DFT results

[r²SCAN] MgAl2 (space group I4/mmm), neutral Al vacancy, 27-atom cell, Mg-rich: formation energy = 0.77 eV
[MACE-MPA-0+D3(BJ) (machine-learned potential)] GaIn3Te4 (space group P3m1), neutral interstitial oxygen atom, 32-atom cell, μi = μi(pure element): formation energy = -1.24 eV
[PBEsol] Ga3Y (space group P6_3/mmc), neutral yttrium-site vacancy, Ga-rich case, periodic cell with 24 atoms: formation energy = 0.79 eV
[MACE-MPA-0 (machine-learned potential)] PbCdSSe (space group R3m), neutral Se vacancy, 28-atom cell, from the pure elements (remark: doubtful: it includes the strain energy of another functional's geometry): formation energy = 1.48 eV
[PBE+D3(BJ)] Mo4S7Se (space group P3m1), neutral Se vacancy, 48-atom cell, from the pure elements: formation energy = 2.67 eV
[PET-OMat-S (machine-learned potential)] BeGePAs (space group R3m), neutral As-on-Ge antisite, 28-atom cell, from the pure elements: formation energy = 0.93 eV
[r²SCAN] C (space group I4_1/amd), neutral interstitial hydrogen atom, (001) biaxial strain ε = -1%, 32-atom cell, relative to the pure elements (remark: doubtful: it includes the strain energy of another functional's geometry): formation energy = 5.75 eV
[r²SCAN] zinc-blende AlP (space group F-43m), neutral aluminum antisite on the phosphorus site, P-rich case, periodic cell with 32 atoms (remark: doubtful: it includes the strain energy of another functional's geometry): formation energy = 6.34 eV
[PBEsol] Sn2La2O7 (space group Fd-3m), neutral oxygen-site vacancy (next to 4 La), 44-atom cell, μi = μi(pure element): formation energy = 7.16 eV
[BLYP] WZ InP, neutral phosphorus-site vacancy, In-rich case, periodic cell with 36 atoms (remark: doubtful: it includes the strain energy of another functional's geometry): formation energy = 1.39 eV
[PBE+D3(BJ)] Sn3SSe5 (space group P3m1), neutral sulfur-site vacancy, 36-atom cell, μi = μi(pure element): formation energy = 1.57 eV
[SevenNet-0 (machine-learned potential)] Cu2InGaO4 (space group C2/m), neutral Ga vacancy, 32-atom cell, from the pure elements: formation energy = 4.93 eV